Calculated properties

optB88-vdW on rev-vdW-DF2 geometries run on bare α-Al2O3(0001), ordered monolayer of the thiol C11H22S (R-SH → RS* + H*, R = undec-10-enyl, H* on a surface anion), 2.56 molecules per nm², 1 per cell (remark: not checked against measurements) finished: grafting energy per molecule from the vapour onto the ungrafted surface (favourable when negative) = -2.72 eV
optB88-vdW on rev-vdW-DF2 geometries run on bare monoclinic HfO2(-111), ordered monolayer of the amine C10H6F17N (R-NH2 → RNH2*, R = 1H,1H,2H,2H-perfluorodecyl), 2.29 molecules per nm², 1 per cell (remark: not checked against measurements) finished: grafting energy per molecule from the vapour onto the ungrafted surface (favourable when negative) = -2.63 eV
optB88-vdW on rev-vdW-DF2 geometries run on clean Cu(100), ordered monolayer of the carboxylic acid C9H18O2 (R-COOH → RCOO* + ½ H2, R = octyl), coverage 3.94 molecules nm⁻², 1 per surface cell (remark: not checked against measurements) finished: grafting energy per molecule from the vapour onto the ungrafted surface (favourable when negative) = -1.90 eV
rev-vdW-DF2 run on clean W(110), ordered monolayer of the amine C12H27N (R-NH2 → RNH2*, R = dodecyl), coverage 4.04 molecules nm⁻², 2 per surface cell (remark: not checked against measurements) finished: grafting energy per molecule from the vapour onto the ungrafted surface (favourable when negative) = -2.08 eV, areal reaction energy ΔE/A (uncoated surface and gas as reference, ΔE < 0 favorable) = -8.4 eV/nm², substrate work function before coating = 5.12 eV